Calculated properties

r²SCAN run on monoclinic HfO2 (P21/c), La on Hf's site next to S on O's site, charge -1, on the O site with 3 Hf at 2.04 to 2.14 Å (remark: such values missed their lab check, which had only other elements; the frozen core may make Hf's shifts 10 to 20% too large) finished: initial-state Hf 4f core-level binding energy shift relative to the pristine crystal for an atom 2.7 Å from the defect center = -0.30 eV, initial-state Hf 4f core-level binding energy shift relative to the pristine crystal for an atom 2.8 Å from the defect center = -0.28 eV, initial-state Hf 4f core-level binding energy shift relative to the pristine crystal for an atom 4.0 Å from the defect center = -0.15 eV